compound & space group & case & theory & result \\
\hline
sodium hydroxide & Pbcm, no. 57 & - & GGA-PBEsol & a-axis length 3.093 angstrom; unit-cell parameter b 6.000 angstrom; lattice parameter c 6.211 angstrom \\
ZrPtSi2 & Pmn21 & As substituting for Si (next to 4 Pt, 3 Si and 3 Zr), 6.25% As & DFT-LDA & a-axis length 4.074 angstrom; unit-cell parameter b 5.716 angstrom; lattice parameter c 5.294 angstrom; mean dopant-site bond length (CN = 10) 2.719 angstrom; ΔV/V (per-atom volumes) 0.847 % \\
gallium selenide & - & two-dimensional crystal & GGA-PBEsol & a-axis length 3.757 angstrom; unit-cell parameter b 22.14 angstrom; separation of the outermost nuclei along the surface normal 5.304 angstrom \\
ordered Ge0.375Si0.625 & Pm, no. 6 & - & GGA-PBEsol & a-axis length 6.756 angstrom; unit-cell parameter b 3.916 angstrom; lattice parameter c 6.763 angstrom \\